First-principles data

Sn4SeS3 [Pm, monoclinic], free-standing 2D crystal, layer number N = 1 by DFT (PBE) → directional harmonic mean hole mass ⟨1/mh*⟩⁻¹ 0.239 m₀